Task: estimate the GGA-PBEsol result for Al2RuGa3 (R-3m).
Answer: lowest ω_opt(Γ) (< 0 if imaginary) -89.48 cm⁻¹

Task: estimate the r²SCAN result for Hf2TiGeO8 (Cmm2).
Answer: lowest ω_opt(Γ) (< 0 if imaginary) 85.20 cm⁻¹, isotropic average of the lattice thermal conductivity tensor at 300 K 6.855 W/m·K and orientation-averaged phonon thermal conductivity at 300 K for isotopically pure material 6.880 W/m·K

Q: What does GGA-PBEsol give for Ag2GeTe3 (Imm2) (remark: metallic, and in good metals electrons carry most of the heat; the lattice part leaves out scattering by electrons, so may be too high)?
A: The lowest ω_opt(Γ) (< 0 if imaginary) is 25.60 cm⁻¹, the isotropic average of the lattice thermal conductivity tensor at 300 K is 1.476 W/m·K and the orientation-averaged phonon thermal conductivity at 300 K for isotopically pure material is 1.484 W/m·K.

Q: What does GGA-PBEsol give for Ga2AlP2As (P-3m1) (under 3 GPa)?
A: The lowest ω_opt(Γ) (< 0 if imaginary) is 81.22 cm⁻¹.

Task: estimate the GGA-PBEsol result for Zr2TiCu (P4/mmm) (+3% biaxial strain in the (100) plane, other dimensions held).
Answer: lowest ω_opt(Γ) (< 0 if imaginary) 104.4 cm⁻¹

Q: What does BLYP give for CaAl2La (Fm-3m)?
A: The lowest ω_opt(Γ) (< 0 if imaginary) is 132.6 cm⁻¹.

Task: estimate the GGA-PBEsol result for Cd4MgZnSe5Te (Cm).
Answer: lowest ω_opt(Γ) (< 0 if imaginary) 33.10 cm⁻¹

Q: What does MACE-MPA-0 (machine-learned potential) give for PbSb2O6 (C2/m)?
A: The lowest ω_opt(Γ) (< 0 if imaginary) is 36.47 cm⁻¹.